r2SCAN run on orthorhombic NaSi2O4(OH)·H2O [Fdd2] finished: elastic stiffness C44 = 24.8 GPa, elastic stiffness C55 = 21.9 GPa, elastic stiffness C66 = 58.5 GPa
r²SCAN+rVV10 run on monoclinic In2SrBa2As4 [C2/m], temperature: 300 K finished: κ_L along a = 1.3 W/(m·K), phonon thermal conductivity along b = 2.4 W/(m·K), κ_ph ∥ c = 1.2 W/(m·K)
r2SCAN run on BaSiO3 [C2/c] finished: √⟨u_a²⟩ of O at 298 K = 0.101 Å, rms vibrational amplitude of O in the b direction at 298 K = 0.102 Å, root-mean-square displacement of oxygen along the c axis at 298 K = 0.097 Å
r2SCAN run on trigonal BaSnP2O8 [P-3] finished: strongest IR peak position = 1016 cm^-1, integrated molar absorption coefficient of the strongest IR band = 4162 km/mol, sum of IR intensities = 8430 km/mol, frequency of the highest polar LO mode = 1179 cm^-1
r²SCAN + SOC run on monoclinic Ga2BiBO6 [C2/c], negative charge carriers (e⁻) finished: thermopower at 900 K for a doping level of 1e+18 cm⁻³ = -756 uV/K, thermopower at 900 K for a doping level of 1e+19 cm⁻³ = -558 uV/K, thermopower at 900 K for a doping level of 1e+20 cm⁻³ = -359 uV/K, thermopower at 900 K for a doping level of 1e+21 cm⁻³ = -160 uV/K
HSE06 run on orthorhombic Ta2InF11 [Ibam] finished: electronic contribution to the dielectric constant = 2.25, refractive index n = 1.50, birefringence δ = 0.031, sub-bandgap reflectance = 0.040, electronic dipole polarizability = 17.9 Å³ per formula unit
r²SCAN + SOC run on half-Heusler SnCoV [F-43m], negative charge carriers (e⁻) (remark: The undoped crystal's own electrons and holes change the coefficient by 10 μV/K or more up to 10¹⁸ per cm³ at 600 K and up to 10¹⁹ at 900 K, and the second set's often at heavier doping and lower temperature too. Those values hang on the gap, and on giving electrons and holes the same relaxation time) finished: thermopower at 300 K for a doping level of 1e+18 cm⁻³ = -537 uV/K, thermopower at 300 K for a doping level of 1e+19 cm⁻³ = -340 uV/K, thermopower at 300 K for a doping level of 1e+20 cm⁻³ = -161 uV/K, thermopower at 300 K for a doping level of 1e+21 cm⁻³ = -57 uV/K
r²SCAN + SOC run on orthorhombic GaLaOSe2 [Pca2_1], p-type conduction finished: thermopower at 300 K for a doping level of 1e+18 cm⁻³ = 438 uV/K, thermopower at 300 K for a doping level of 1e+19 cm⁻³ = 247 uV/K, thermopower at 300 K for a doping level of 1e+20 cm⁻³ = 99 uV/K, thermopower at 300 K for a doping level of 1e+21 cm⁻³ = 46 uV/K
HSE06 + SOC run on rhombohedral UY6O12 [R-3], negative charge carriers (e⁻) (remark: The electrons are so heavy that they may hop rather than move in bands, which the calculation assumes) finished: thermopower at 300 K for a doping level of 1e+18 cm⁻³ = -750 uV/K, thermopower at 300 K for a doping level of 1e+19 cm⁻³ = -551 uV/K, thermopower at 300 K for a doping level of 1e+20 cm⁻³ = -352 uV/K, thermopower at 300 K for a doping level of 1e+21 cm⁻³ = -144 uV/K
r2SCAN run on rhombohedral V2Mg2BaO8 [R-3], temperature: 600 K finished: lattice thermal conductivity along the a axis within a single 100 nm grain = 2.2 W/(m·K), intragrain lattice thermal conductivity along b for a grain size of 100 nm = 2.2 W/(m·K), grain-interior phonon thermal conductivity parallel to c at 100 nm grain size = 1.1 W/(m·K)
r2SCAN run on orthorhombic CoSbTe [Pmn2_1] finished: Drude plasma energy = 1.9 eV, Fermi-surface rms of the electron group velocity = 0.38 ×10⁶ m/s, logarithmic average phonon frequency ω_log = 20 meV, coupling-weighted RMS phonon energy = 24 meV, λ⟨ω²⟩ = 40 meV², energy below which phonons contribute 50% of the EPC constant λ = 28 meV
r²SCAN+U run on rhombohedral TiSc2CoO6 [R3] finished: average on-site force constant of Co = 160 N/m, average on-site force constant of Sc = 247 N/m, average on-site force constant of Ti = 361 N/m, average on-site force constant of O = 196 N/m